adsorbate-free RuAl(110), ordered monolayer of the amine C12H27N (R-NH2 → RNH2*, R = dodecyl), surface density 3.99 molecules per nm², 1 in each cell by optB88-vdW on rev-vdW-DF2 geometries (remark: not checked against measurements; r2SCAN+rVV10's magnetism here may be an artefact; noisy by about 0.05 eV) => work function of the uncoated surface 4.92 eV
bare tetragonal W2N(001), of the β-Mo2N type, ordered monolayer of the thiol C10H5F17S (R-SH → RS* + ½ H2, R = 1H,1H,2H,2H-perfluorodecyl), 3.64 molecules per nm², 2 per cell by BEEF-vdW on rev-vdW-DF2 geometries (remark: not checked against measurements) => work function of the uncoated surface 4.18 eV
bare (110)-oriented copper surface, ordered monolayer of the phosphonic acid C12H27O3P (R-PO(OH)2 → RPO3H* + ½ H2, R = dodecyl), surface density 3.19 molecules per nm², 2 in each cell by rev-vdW-DF2 (remark: not checked against measurements) => work function of the uncoated surface 4.73 eV
bare (111)-oriented iridium surface, ordered monolayer of the amine C8H19N (R-NH2 → RNH2*, R = octyl), surface density 3.93 molecules per nm², 1 in each cell by BEEF-vdW on rev-vdW-DF2 geometries (remark: not checked against measurements) => work function of the uncoated surface 5.72 eV
bare Re(0001), ordered monolayer of the carboxylic acid C19H38O2 (R-COOH → RCOO* + ½ H2, R = octadecyl), 4.36 molecules per nm², 2 per cell by optB88-vdW on rev-vdW-DF2 geometries (remark: not checked against measurements; noisy by about 0.05 eV) => work function of the uncoated surface 5.26 eV
adsorbate-free RuO2(110), ordered monolayer of the sulfonic acid C6H6O3S (R-SO3H → RSO3* + H*, R = phenyl, H* on a surface anion), surface density 2.55 molecules per nm², 1 in each cell by r2SCAN+rVV10 on rev-vdW-DF2 geometries (remark: not checked against measurements; r2SCAN+rVV10's magnetism here may be an artefact) => work function of the uncoated surface 5.60 eV
bare (111)-oriented aluminum surface, ordered monolayer of the phosphonic acid C11H25O4P (R-PO(OH)2 → RPO3H* + ½ H2, R = 11-hydroxyundecyl), surface density 4.84 molecules per nm², 1 in each cell by r2SCAN+rVV10 on rev-vdW-DF2 geometries (remark: not checked against measurements) => work function of the uncoated surface 4.21 eV
bare (110)-oriented tungsten surface, ordered monolayer of the thiol C6HF5S (R-SH → RS* + ½ H2, R = pentafluorophenyl), surface density 3.54 molecules per nm², 2 in each cell by r2SCAN+rVV10 on rev-vdW-DF2 geometries (remark: not checked against measurements) => work function of the uncoated surface 5.01 eV
bare (111)-oriented platinum surface, ordered monolayer of the alkyne C12H5F17 (R-C≡CH → RCC* + ½ H2, R = 1H,1H,2H,2H-perfluorodecyl), surface density 3.75 molecules per nm², 1 in each cell by optB88-vdW on rev-vdW-DF2 geometries (remark: not checked against measurements; noisy by about 0.05 eV) => work function of the uncoated surface 5.98 eV
bare NiAl(110), ordered monolayer of the thiol C12H23F3S (R-SH → RS* + ½ H2, R = 12,12,12-trifluorododecyl), 2.89 molecules per nm², 1 per cell by optB88-vdW on rev-vdW-DF2 geometries (remark: not checked against measurements; noisy by about 0.05 eV) => work function of the uncoated surface 4.90 eV
bare (111)-oriented nickel surface, ordered monolayer of the alkyne C20H38 (R-C≡CH → RCC* + ½ H2, R = octadecyl), surface density 4.81 molecules per nm², 1 in each cell by optB88-vdW on rev-vdW-DF2 geometries (remark: not checked against measurements; noisy by about 0.05 eV) => work function of the uncoated surface 5.39 eV
bare WC(0001), ending in W, ordered monolayer of the phosphonic acid C6H7O3P (R-PO(OH)2 → RPO3H* + ½ H2, R = phenyl), surface density 4.55 molecules per nm², 2 in each cell by optB88-vdW on rev-vdW-DF2 geometries (remark: not checked against measurements; noisy by about 0.05 eV) => work function of the uncoated surface 5.10 eV